Simulation summary

| formula | symmetry | case | method | remark | formation energy [eV] |
|---|---|---|---|---|---|
| RhPdIn2 | P4/mmm | neutral Pd_Rh defect, supercell size: 32 atoms, reference: pure elements | r2SCAN+SOC | doubtful: it includes the strain energy of another functional's geometry | -0.02 |
| LaPo (lanthanum polonide) | Fm-3m | neutral Po_i defect, in the polonium-rich limit, using a cell of 32 atoms | BEEF-vdW | doubtful: it includes the strain energy of another functional's geometry | 1.46 |
| VMn2Se3 | Pm | neutral Vac_Se defect (next to 3 Mn and 1 V), supercell size: 24 atoms, reference: pure elements | r2SCAN+rVV10 | doubtful: it includes the strain energy of another functional's geometry | 3.02 |
| Ca5Bi3O12 | P-62m | neutral V_Ca defect (7-fold site), supercell size: 40 atoms, reference: pure elements | DFT (LDA) | doubtful: it includes the strain energy of another functional's geometry | 7.60 |